Computed values

Zr(NEtMe)4 adsorbed on α-cristobalite SiO2(101) with 2.4 OSiMe3 and 2.4 OH per nm² (intact molecule, surface coverage 0.61 nm^-2) was studied in ωB97M-V//r2SCAN+rVV10 (remark: not checked against measurements; one of several forms of this termination), where its E_slab+ads − E_slab − E_ads,free equals -1.07 eV.
CH3CH2OH adsorbed on the Co(0001) surface was studied in RPBE//rev-vdW-DF2 (remark: the same calculation in rev-vdW-DF2 missed its lab check), where its chemisorption or physisorption energy (negative if bound) equals 0.07 eV and its formation energy relative to CH4(g), H2O(g) and H2(g) equals 2.00 eV.
Within r2SCAN+rVV10, adsorbed HCHO on a bare α-Al2O3 (0001) surface (intact molecule, surface coverage 0.73 nm^-2) is found to have an E_slab+ads − E_slab − E_ads,free of -1.72 eV.
Within rev-vdW-DF2//r2SCAN+rVV10, HCl adsorbed on fluorinated bixbyite Y2O3(111), with 9.3 F per nm² (coverage 0.52 per nm², intact) (remark: not checked against measurements; one of several forms of this termination; at best metastable, as a reacted form is lower in r2SCAN+rVV10; a bond of the surface opens) is found to have an E_slab+ads − E_slab − E_ads,free of -0.44 eV.